- zirconium phosphite (Zr(HPO₃)₂) (space group P3̄m1, no. 164): HSE06 hybrid DFT calculated bandgap in the monolayer limit 6.15 eV